First-principles data

formula & space group & functional & remark & result \\
\hline
monoclinic HfTe$_3$(001) on orthorhombic In$_4$Se$_3$(010) & - & r2SCAN+rVV10 & - & shortest interatomic distance across the interface 3.68 Å; potential step due to the interface dipole -0.112 eV \\
Na(110) on BeAl2O4(100) (olivine structure) & - & r2SCAN+rVV10 with HSE06 band edges & - & E$_c$ − E$_F$ at the interface 4.46 eV \\
Ge(111)–Er$_3$Si$_5$ interface & - & r2SCAN meta-GGA & - & interface energy -0.0974 J m⁻² \\
V$_5$Se$_8$ & C2/m & r2SCAN+rVV10 & - & maximum on-site magnetic moment 1.86 μB; saturation magnetisation μ_0M_s 0.41 T; abs((N_↑ − N_↓)/(N_↑ + N_↓)) at E$_F$ 100 %; FM stabilisation energy against the most favourable competing order 12 meV per magnetic atom \\
cubic RbH(100) covered by cubic NiMnSb(100) & - & r2SCAN+rVV10 with HSE06 band edges & this method failed a lab check: a barrier's change between two metals on one substrate & E$_c$ − E$_F$ at the interface 1.26 eV; E$_F$ − E$_v$ at the interface 2.64 eV \\
fcc Cu(110) on orthorhombic YF$_3$(010) & - & r2SCAN+rVV10 & - & shortest interatomic distance across the interface 2.19 Å; potential step due to the interface dipole 0.904 eV \\
3C-Ag(111) on rhombohedral GeSb$_2$Te$_4$(0001) & - & r2SCAN+rVV10 & this method failed a lab check: work of separation & interface separation energy 0.803 J m⁻² \\
hexagonal GaN(11-20) on cubic ZnS(110), fit 2 & - & r2SCAN+rVV10 & - & interface separation energy 0.699 J m⁻²; shortest interatomic distance across the interface 1.98 Å; potential step due to the interface dipole -0.649 eV \\
In$_{0.25}$Al$_{0.1875}$Ga$_{0.5625}$As/In$_{0.5625}$Al$_{0.0625}$Ga$_{0.375}$As$_{0.75}$P$_{0.25}$ heterojunction on GaAs(001) & - & HSE06 + spin-orbit coupling & - & conduction band discontinuity ΔE$_c$ (positive if higher in In$_{0.5625}$Al$_{0.0625}$Ga$_{0.375}$As$_{0.75}$P$_{0.25}$) -0.236 eV; valence band discontinuity ΔE$_v$ (positive if higher in In$_{0.25}$Al$_{0.1875}$Ga$_{0.5625}$As) -0.0191 eV; computed bandgap of In$_{0.25}$Al$_{0.1875}$Ga$_{0.5625}$As 1.26 eV; computed bandgap of In$_{0.5625}$Al$_{0.0625}$Ga$_{0.375}$As$_{0.75}$P$_{0.25}$ 1.01 eV \\
WTeS/Mo$_{0.25}$W$_{0.75}$Te$_2$ vdW heterojunction & - & r2SCAN+rVV10 with HSE06 band edges & this method failed a lab check: barrier for holes & valence band discontinuity ΔE$_v$ (positive if higher in Mo$_{0.25}$W$_{0.75}$Te$_2$) 1.12 eV \\
OsZrGe & P-62m & r2SCAN meta-GGA & - & rigidity modulus 105 GPa; Young's modulus (Y) 271 GPa \\
Mg2NiO3 & Immm & r2SCAN+rVV10 & - & K$_0$ 186 GPa \\
Pm-3m LaAlO3(110) on R-3 BiI3(01-12) & - & r2SCAN+rVV10 with HSE06 band edges & - & valence band discontinuity ΔE$_v$ (positive if higher in LaAlO$_3$) -1.09 eV; conduction band discontinuity ΔE$_c$ (positive if higher in LaAlO$_3$) 1.78 eV \\
P-3m1 Ag2F(01-11) on I4/mmm Bi2O2Se(101) & - & r2SCAN+rVV10 with HSE06 band edges & this method failed a lab check: a barrier's change between two metals on one substrate & E$_c$ − E$_F$ at the interface -0.0570 eV; E$_F$ − E$_v$ at the interface 1.01 eV \\
orthorhombic Gd$_3$NbO$_7$(100) on top of pyrochlore-type La$_2$Zr$_2$O$_7$(110) & - & r2SCAN+rVV10 with HSE06 band edges & 4f levels left out & valence band discontinuity ΔE$_v$ (positive if higher in Gd$_3$NbO$_7$) 0.269 eV; conduction band discontinuity ΔE$_c$ (positive if higher in Gd$_3$NbO$_7$) -1.02 eV \\
I41/a NbO2(100) on P42/mnm SnO2(101) & - & r2SCAN+rVV10 with HSE06 band edges & - & valence band discontinuity ΔE$_v$ (positive if higher in NbO$_2$) 2.54 eV; conduction band discontinuity ΔE$_c$ (positive if higher in NbO$_2$) 1.21 eV \\